Simulation summary

| formula | symmetry | method | result |
|---|---|---|---|
| Na6Sr3P4S16 | R3m | DFT-r2SCAN | energy separation between the two highest valence bands 0.00 eV |
| TaLaON2 | P2_1/c, No. 14 | DFT-r2SCAN | electron occupation of the 5d subshell per lanthanum atom 1.2; La 5d-band center vs. VBM (occupied states) -2.94 eV; electron occupation of the 4f subshell per lanthanum atom 0.2; La 4f-band center vs. VBM (occupied states) -1.84 eV; electron occupation of the 5d subshell per tantalum atom 2.5; Ta 5d-band center vs. VBM (occupied states) -3.62 eV |
| Sr3GeS4 | Pmn2_1, No. 31 | r²SCAN+rVV10 | band-gap shift per unit pressure -56.5 meV/GPa; computed V(dE_g/dV) 2.64 eV; computed derivative of the smallest direct gap with respect to ln V 2.64 eV; hydrostatic bulk modulus 46.8 GPa |
| Ta6AlGe | Pm-3 | DFT-r2SCAN | electronic DOS at the Fermi energy 1.33 per eV per atom |
| copper manganese aluminum selenide (Cu2MnAlSe4) | I-4, No. 82 | DFT-r2SCAN | electron occupation of the 3d subshell per copper atom 9.7; centre of gravity of the occupied Cu 3d states with respect to the Fermi energy -2.00 eV; electron occupation of the 3d subshell per manganese atom 5.3; centre of gravity of the occupied Mn 3d states with respect to the Fermi energy -3.09 eV; electron occupation of the 3p subshell per aluminum atom 1.7; electron occupation of the 4p subshell per selenium atom 4.8 |
| Pd3In7 intermetallic | Im-3m, No. 229 | DFT-r2SCAN | unscreened free-electron (Drude) plasma energy 4.91 eV; lowest plasmon frequency 11.89 eV; −ε′/ε″ (633 nm) 0.39; opaque-surface solar absorptance α_sol 32 %; VLT (10 nm film) 15 %; avg. Im ε_inter for λ from 800 to 2500 nm 40 |
| Ni3Ga2Al2 | R-3m | DFT-r2SCAN | unscreened free-electron (Drude) plasma energy 5.88 eV; minimum unscreened plasma energy over polarizations 5.43 eV; lowest plasmon frequency 16.84 eV; −ε′/ε″ (633 nm) 0.48; opaque-surface solar absorptance α_sol 39 %; VLT (10 nm film) 41 % |
| Sc2Fe3Ru intermetallic | P6_3/mmc, No. 194 | DFT-r2SCAN | Sc 3d projected DOS at the Fermi level (states/eV per Sc atom) 0.30; Fe 3d projected DOS at the Fermi level (states/eV per Fe atom) 0.34; Ru 4d projected DOS at the Fermi level (states/eV per Ru atom) 0.34 |
| Na2NiV2O4F6·2H2O | P21/c | r²SCAN+U | net spin moment 0.10 μB per atom |
| Sr2KAtO6 | R-3, No. 148 | DFT-r2SCAN | electric field gradient Vzz at K 1.78 ×10²¹ V/m²; asymmetry parameter of the electric field gradient at K 0.00; unsigned quadrupole coupling constant (QCC) of K 2.60 MHz; maximum potassium nuclear quadrupole resonance (NQR) frequency 1.30 MHz; electric field gradient Vzz at Sr 7.01 ×10²¹ V/m²; asymmetry parameter of the electric field gradient at Sr 0.00 |
| calcium europium uranium oxide (CaEuU2O8) | R-3m, No. 166 | DFT-r2SCAN | D(EF) with spin-orbit interaction 0.66 per eV per atom |
| Na3AuH4 | Pmn21 | DFT-HSE06 | computed E_gap 2.75 eV |
| BaCu | Pnma | DFT-r2SCAN | electron occupation of the 5p subshell per barium atom 6.0; centre of gravity of the occupied Ba 5p states with respect to the Fermi energy -14.34 eV; electron occupation of the 3d subshell per copper atom 9.9; centre of gravity of the occupied Cu 3d states with respect to the Fermi energy -2.87 eV |
| Ba2AuZn3 intermetallic | Fmmm, No. 69 | DFT-r2SCAN | Ba 5d projected DOS at the Fermi level (states/eV per Ba atom) 0.82; Au 5d projected DOS at the Fermi level (states/eV per Au atom) 0.039; Zn 3d projected DOS at the Fermi level (states/eV per Zn atom) 0.004 |
| scandium magnesium oxide (Sc6Mg2O) | Fm-3m, No. 225 | DFT-r2SCAN | electric field gradient Vzz at Sc -0.95 ×10²¹ V/m²; asymmetry parameter of the electric field gradient at Sc 0.00; unsigned quadrupole coupling constant (QCC) of Sc 5.06 MHz; maximum scandium nuclear quadrupole resonance (NQR) frequency 1.08 MHz; electric field gradient Vzz at Mg 0.00 ×10²¹ V/m²; electric field gradient Vzz at O 0.00 ×10²¹ V/m² |
| Mg4Pd2In5 intermetallic | P2/m, No. 10 | DFT-r2SCAN | atomic volume 20.9 Å^3/atom |